DFT results

gallium(III) nitride (GaN), pair made of substitutional manganese on the gallium site and substitutional phosphorus on the nitrogen site, charge +1, spin 3/2, about Cs symmetry, nucleus: Ga with 4 N at 1.92 to 1.98 Å, 2.89 Å from the atom with the most spin, mean of 2 alike | PBEsol on HSE06 geometries (remark: the isotropic part lacks core polarization) | isotropic ⁶⁹Ga hyperfine coupling a: 17.5 MHz | axial ⁶⁹Ga hyperfine coupling b (A∥ = a + 2b): 1.43 MHz